First-principles data

- RuGe2 (Fm-3m): DFT (PBE) density of states within about 0.2 eV of the Fermi level 0.806 states/eV per atom, mean Fermi velocity 4.579 10⁵ m/s
- orthorhombic NbTaN₂ (Imm2): SCAN density of states within about 0.2 eV of the Fermi level 0.048 states/eV per atom